Simulation summary

| Compound | Symmetry | Case | Method | Result |
|---|---|---|---|---|
| Ga2TaPO8 | Cmmm, No. 65 | at 6 GPa | PBEsol | mean atomic volume 9.5 Å³/atom |
| TaV2Ni6Zn3 | Cmmm | - | HSE06 | ΔEf -0.20 eV atom⁻¹ |
| SnIrF6 | R-3, No. 148 | - | r²SCAN | mean density of states in a window of roughly ±0.2 eV centred on EF 0.536 states/eV per atom |
| AlAsSiS | P3m1 | -0.5% biaxial strain in the (0001) plane | optB88-vdW | orientationally averaged effective hole mass (harmonic average) 0.551 m_0 |